Simulation summary

1. BaMgAgGa2 (Imm2, #44): r2SCAN energy of formation -0.36 eV/atom
2. La2Ni3ZnAs4 (P-4m2): r2SCAN energy of formation -0.87 eV/atom
3. Y2AgSn (P2_1/m, #11): r2SCAN energy of formation -0.62 eV/atom
4. Mg16CrAl12 (R3m, #160): r2SCAN energy of formation -0.01 eV/atom
5. LiBaPb2 (P2_1/m, #11): r2SCAN energy of formation -0.59 eV/atom
6. KAc2RuO5 (P4/mbm, #127): r2SCAN energy of formation -2.58 eV/atom
7. NbNi5Zn2 (I4/mmm, #139): r2SCAN energy of formation -0.27 eV/atom
8. Ba2PdCuSn4 (Amm2, #38): r2SCAN energy of formation -0.63 eV/atom
9. Zr4FePd (P4/mcc, #124): r2SCAN energy of formation -0.24 eV/atom
10. Ti3W3B4 (Amm2, #38): r2SCAN energy of formation -0.66 eV/atom
11. Li4Co3OF11 (P1, #1): r2SCAN+U energy of formation -2.47 eV/atom
12. LaIrPtGe2 (P4/nmm, #129): r2SCAN energy of formation -0.98 eV/atom